Calculated properties

r2SCAN+U gives MnTe6O13 [R-3] a formation energy of -1.27 eV per atom. DFT-HSE06 gives orthorhombic ZnGe<sub>2</sub>(NH<sub>3</sub>)<sub>2</sub>(CH<sub>3</sub>)<sub>2</sub>S<sub>4</sub> [I2<sub>1</sub>2<sub>1</sub>2<sub>1</sub>, orthorhombic] a formation energy of -0.37 eV per atom. DFT-r2SCAN predicts that ScNbMo2 [Fm-3m, no. 225] has a formation energy of 0.17 eV per atom. DFT-r2SCAN predicts that hexagonal scandium boride ScB [P-6m2, hexagonal] has a formation energy of -0.67 eV per atom. DFT-r2SCAN predicts that orthorhombic yttrium gallium nitride YGa<sub>4</sub>N<sub>5</sub> [Cmc2<sub>1</sub>, orthorhombic] has a formation energy of -0.82 eV per atom. DFT-r2SCAN predicts that orthorhombic intermetallic MoCoPt<sub>2</sub> [Cmcm, orthorhombic] has a formation energy of -0.19 eV per atom. DFT-r2SCAN gives orthorhombic palladium scandium oxide PdSc<sub>2</sub>O<sub>4</sub> [Immm, orthorhombic] a formation energy of -2.71 eV per atom. DFT-r2SCAN gives monoclinic intermetallic Ti<sub>2</sub>Mo<sub>3</sub>Al<sub>5</sub> [P2<sub>1</sub>/m, monoclinic] a formation energy of -0.35 eV per atom. DFT-r2SCAN predicts that monoclinic chromium gallium germanide CrGa<sub>4</sub>Ge [C2/m, monoclinic] has a formation energy of -0.04 eV per atom. DFT-r2SCAN predicts that monoclinic copper hafnium oxide CuHf<sub>2</sub>O<sub>5</sub> [P2<sub>1</sub>/c, monoclinic] has a formation energy of -3.00 eV per atom. DFT-r2SCAN predicts that BaPbZr2O6 [R3] has a formation energy of -3.15 eV per atom. r2SCAN+rVV10 predicts that Mo3PN4 [P-31m] has a formation energy of -0.56 eV per atom. DFT-r2SCAN gives SrMo2O5 [Cm] a formation energy of -2.40 eV per atom. DFT-r2SCAN gives BeHgGe2As4 [I-42m] a formation energy of -0.08 eV per atom. r2SCAN+rVV10 gives monoclinic beryllium antimonide BeSb<sub>2</sub> [C2/c, monoclinic] a formation energy of 0.01 eV per atom. r2SCAN+rVV10 gives rhombohedral indium gallium bismuth antimonide InGaBiSb [R3m, rhombohedral] a formation energy of -0.07 eV per atom.